First-principles data

Crystal, Space group, Case, Theory, Computed maximum bandgap in the neighbourhood of the Fermi energy [eV], Cell spin magnetic moment [Bohr magnetons], Maximum local spin moment [Bohr magnetons]
B1 C4 Cu1 N4, "P-43m, cubic", "Mn-on-Cu substitution (MnCu), 1/4 substitution", HSE, 3.564, 4, 3.941